DFT results

WHfLi2S6 [R3]; optB86b-vdW (remark: doubtful); effective mass of electrons 1.21 m₀